Computed values

HSE06@PBE run on gallium aluminum nitride (GaAlN2) (Cm), (010) surface plane, slab thickness = 7.9 Å finished: computed bandgap = 3.32 eV
DFT (r2SCAN) run on Sc2TeSe (P3m1), point defect S_Te (site 2 of 3), 1 in every 9 substituted (remark: doubtful: it includes the strain energy of another functional's geometry) finished: energy of substitution = -1.60 eV